Calculated properties

DFT (r2SCAN) run on TaAl2 (I41/amd) finished: ρ_calc = 8.16 g/cc, decomposition energy (negative if stable) = 87 meV/atom, E_coh = 5.32 eV/atom, electronic density of states at the Fermi level N(EF) = 0.31 per eV per atom